Calculated properties

Calculations on the (001) surface of BaPt4In6 in I-42m (14.9 Å film) with r2SCAN+SOC yield a WF of 4.02 eV. Calculations on a (110) film of CrAl (about 11 Å thick) with WC (remark: doubtful) yield a magnetization M of 0.22 μB per atom. Experiment gives bulk Sc2S3 (Fddd) a band gap of 2.8 eV. With hybrid DFT (HSE06), we obtain for a monoclinic Sc2S3(010) slab in C2/c (film thickness 16.3 Å) a calculated lowest direct band-gap energy E_dir of 2.225 eV. Calculations on orthorhombic Ca2Ga2O5 in Ima2 with TM yield a calculated max. energy gap near EF of 2.441 eV and a calculated HOMO-LUMO gap of 2.441 eV. With HSE12s, we obtain for a rhombohedral YRh4Ga2Al(10-10) slab in R-3m (film thickness 5.0 Å) (remark: doubtful: it includes the strain energy of another functional's geometry) a surface energy σ of 1.80 J/m^2. With rVV10, we obtain for monoclinic ordered HfS1.2Se0.8 in C2/m a volume per atom of 24.1 Å^3/atom. Calculations on orthorhombic Ti4Ni2P3 in Amm2 with DFT (r2SCAN) yield a volume per atom of 13.1 Å^3/atom. Calculations on a hexagonal UHg2(10-10) slab in P6/mmm (film thickness 17.6 Å) with WC yield a magnetization M of 1.11 μB per atom. With HSE12s, we obtain for a pyrite-type SnN2(001) slab (film thickness 5.1 Å) a calculated lowest direct band-gap energy E_dir of 1.733 eV. Calculations on tetragonal ordered FeS0.5Te0.375Se0.125 in I4mm with r2SCAN-L (remark: doubtful: it includes the strain energy of another functional's geometry) yield a formation energy referenced to the P4mm phases of Fe2SSe and Fe2STe of 0.456 meV atom⁻¹. Calculations on the N(O) defect in cubic HoOH in F-43m (doped with 25% nitrogen) with ωB97X (remark: doubtful) yield a calculated max. energy gap near EF of 5.617 eV, a calculated HOMO-LUMO gap of 0.000 eV, a net spin magnetisation per cell of 15.44 μ_B and a maximum site-projected spin moment of 3.928 μ_B. With hybrid DFT (HSE06), we obtain for Sn substituting for Ga in Sr2GaAl7 in P-4m2 (1 in 4) a D(E) averaged from about 0.4 eV below to about 0.4 eV above EF of 0.216 states/eV per atom. Calculations on a rhombohedral Y4PdCu2Zn(11-20) slab in R-3m (film thickness 7.3 Å) with DFT-PBEsol yield a WF of 3.35 eV. With DFT (r2SCAN), we obtain for Bi substituting for Sn in Sn6SiO8 in I-4m2 (1 in 12) a length of lattice vector c of 9.886 Å, an average distance from the dopant site to its 2 nearest neighbors of 2.169 Å and a change in average atomic volume of -0.805 %. With DFT (r2SCAN), we obtain for the K(La) defect (site 3 of 3) in monoclinic BaLa5Sb6 in C2/m (1 out of 15) a substitution energy of 3.77 eV. Calculations on an orthorhombic UReB4(010) slab in Cmmm (film thickness 9.3 Å) with MS1 yield a D(E) averaged from about 0.2 eV below to about 0.2 eV above EF of 0.689 states/eV per atom. With hybrid DFT (HSE06), we obtain for the Ni(Au) defect (next to 3 Au) in orthorhombic La2Au3Cu in Pmm2 (1 out of 12) a substitution energy of 0.98 eV. With hybrid DFT (HSE06), we obtain for rhombohedral CdIn2GeO6 in R3 a calculated max. energy gap near EF of 2.657 eV and a calculated HOMO-LUMO gap of 2.657 eV. With MACE-MPA-0 (machine-learned potential), we obtain for Mg2NiPdO6 in R3 a modulus of rigidity (Hill average) of 55.22 GPa, an E_VRH of 144.6 GPa, a maximum zone-centre vibrational frequency of the computational cell of 546.7 cm^-1, a formation energy referenced to the R-3 phases of MgNiO3 and MgPdO3 of -3.512 meV atom⁻¹, a νH of 0.309 and a longitudinal sound velocity vl (polycrystalline) of 6.341 km/s. With DFT-PBEsol, we obtain for a neutral Ta-on-Al antisite (site 2 of 4) in TiTaPt2Al4 in Pmm2 (32-atom cell) a D(E) averaged from about 0.4 eV below to about 0.4 eV above EF of 0.650 states/eV per atom. With hybrid DFT (HSE06), we obtain for an orthorhombic ZrPtGa2(001) slab in Pnma (film thickness 4.9 Å) a D(E) averaged from about 0.2 eV below to about 0.2 eV above EF of 0.425 states/eV per atom. With PBEsol+DMFT, we obtain for tetragonal ScPd6Sb in P4/mmm a calculated bandgap energy of 0.00 eV. Calculations on a rhombohedral FrKCl2(11-20) slab in R-3m (film thickness 7.0 Å) with DFT-PBEsol yield an EA of 1.58 eV. With hybrid DFT (HSE06), we obtain for the (010) surface of α-RuP4 in P21/c (4.7 Å film) an average distance from each atom to its closest neighbor of 2.210 Å, a film thickness (nucleus to nucleus) of 4.082 Å and a smallest interatomic separation of 2.189 Å. Calculations on a freestanding sheet of rhombohedral Bi2SSe2 in R3m (2-layer) with HSE06+D3 yield a calculated lowest direct band-gap energy E_dir of 1.183 eV. Calculations on a thin (10-10)-oriented layer of BaGa5 (thickness ≈ 8 Å, Al substituted for the outermost Ga) with hybrid DFT (HSE06) yield a calculated bandgap energy of 0.00 eV. Calculations on KCr5Se8 in C2/m with PBEsol+DMFT yield a long-time d-shell moment in the paramagnet (maximum over sites) of 3.203 μ_B and a maximum instantaneous local moment of a d shell of 3.412 μ_B. Calculations on Y substituting for Sr in Sr2PtNSb in P4/mmm (1 in 12) with DFT (r2SCAN) yield a D(E) averaged from about 0.4 eV below to about 0.4 eV above EF of 0.298 states/eV per atom. Calculations on the Sb(As) defect in orthorhombic ordered Ga0.75Al0.25P0.5As0.5 in Amm2 (1 out of 8) with DFT-PBEsol yield a calculated max. energy gap near EF of 0.946 eV and a calculated HOMO-LUMO gap of 0.946 eV. With DFT (r2SCAN), we obtain for the (100) surface of MgInAl in P4/nmm (6.2 Å film) a surface energy σ of 0.59 J/m^2. Calculations on hexagonal La2CuZnSi2 in P-6m2 with DFT-PBEsol yield a calculated bandgap energy of 0.00 eV. Calculations on an orthorhombic BaZnO2(100) slab in Pnma (film thickness 11.9 Å) with hybrid DFT (HSE06) yield an IP of 3.75 eV.